First-principles data

Crystal; System; Method; Remark; Energy of adsorption before the reaction step (negative if bound) [eV]; Energy of reaction, separated reactants to product [eV]
Si(111), with one F on each top Si atom; etch step ClF(g) → Cl (on the site's own Si) + F (on the site's own Si), with the surface's Si-Si (the named bond) and Si-F parted (the first reaction of ClF near the Si-Si back bond of (*Si)3SiF), 1.15 nm² cell; r²SCAN+rVV10; not checked against measurements; -0.18; -4.01